{"compound": "Ru2Al3", "space_group": "I4/mmm", "system": "Os2Al3 structure, sheared on the (110) plane in the [1-10] direction, all other stresses zero", "method": "DFT-r2SCAN", "distance between the Al-Al neighbours that the load stretches most (at 0% shear strain) [Å]": 3.076, "distance between the Al-Al neighbours that the load stretches most (at 1.4% shear strain) [Å]": 3.098, "distance between the Al-Al neighbours that the load stretches most (at 3.5% shear strain) [Å]": 3.132, "distance between the Al-Al neighbours that the load stretches most (at 7% shear strain) [Å]": 3.192, "distance between the Al-Al neighbours that the load stretches most (at 10.5% shear strain) [Å]": 3.255, "distance between the Al-Al neighbours that the load stretches most (at 14% shear strain) [Å]": 3.321}